Formula  Space group  Method  Result
C₁₄H₁₂O₂Se  C2/c  r²SCAN+rVV10  mean electron effective mass 4.10 electron masses
Mg₃MnCl₈  R3̄m  r²SCAN+U+rVV10  gap slope with pressure -78.2 meV/GPa; theoretical gap slope with log volume 1.59 eV; theoretical least direct gap slope with log volume 1.59 eV; log moment slope with log volume 0.01; hydrostatic bulk modulus 20.3 GPa